Calculated properties

| compound | symmetry | case | theory | remark | result |
|---|---|---|---|---|---|
| B-Nb2O5 | - | silicon in an interstitial position | r2SCAN | a lower state may be missing | unpaired-spin count for q = +4 0.0; unpaired-spin count for q = +3 1 |
| wurtzite ZnO | P63mc | interstitial Fe | r2SCAN | a lower state may be missing | unpaired-spin count for q = +3 5; unpaired-spin count for q = +2 4; unpaired-spin count for q = +1 3; local magnetic moment on the Fe atom in charge state +3, within its PAW sphere 3.94 μ_B; local magnetic moment on the Fe atom in charge state +2, within its PAW sphere 3.49 μ_B; local magnetic moment on the Fe atom in charge state +1, within its PAW sphere 2.98 μ_B |
| bixbyite In2O3 | Ia-3, cubic | platinum in an interstitial position | r2SCAN | the spin is unsure; a lower state may be missing | unpaired-spin count for q = +4 0.0; unpaired-spin count for q = +3 1; unpaired-spin count for q = +2 0.0; local magnetic moment on the Pt atom in charge state +3, within its PAW sphere 0.52 μ_B |
| rutile GeO2 | P42/mnm | interstitial Cl | r2SCAN | the spin is unsure; a lower state may be missing | unpaired-spin count for q = +3 0.0; unpaired-spin count for q = +2 1; unpaired-spin count for q = +1 0.0; unpaired-spin count for q = 0 1; unpaired-spin count for q = -1 0.0; local magnetic moment on the Cl atom in charge state +2, within its PAW sphere 0.37 μ_B |
| alpha-GeSe | - | substitutional zirconium impurity at the germanium site | r²SCAN+rVV10 | the spin is unsure | unpaired-spin count for q = +2 0.0; unpaired-spin count for q = +1 1; local magnetic moment on the Zr atom in charge state +1, within its PAW sphere 0.55 μ_B |
| CuAu-ordered GaAlAs2 | P-4m2, tetragonal | substitutional silver impurity at the aluminum site, ordered phase of the alloy | r2SCAN | the spin is unsure | unpaired-spin count for q = 0 2; unpaired-spin count for q = -1 1; unpaired-spin count for q = -2 0.0; local magnetic moment on the Ag atom in charge state 0, within its PAW sphere 0.20 μ_B; local magnetic moment on the Ag atom in charge state -1, within its PAW sphere 0.11 μ_B |
| GeSi3 | P-4m2 | Pt on Ge's site, an ordered alloy | r2SCAN | the spin is unsure | unpaired-spin count for q = +1 1; unpaired-spin count for q = 0 0.0; unpaired-spin count for q = -1 1; local magnetic moment on the Pt atom in charge state +1, within its PAW sphere 0.17 μ_B; local magnetic moment on the Pt atom in charge state -1, within its PAW sphere 0.17 μ_B |
| bromellite (BeO) | - | substitutional nickel impurity at the beryllium site | r2SCAN | - | unpaired-spin count for q = +2 2; unpaired-spin count for q = +1 3; unpaired-spin count for q = 0 2; unpaired-spin count for q = -1 1; unpaired-spin count for q = -2 0.0; local magnetic moment on the Ni atom in charge state +2, within its PAW sphere 1.22 μ_B |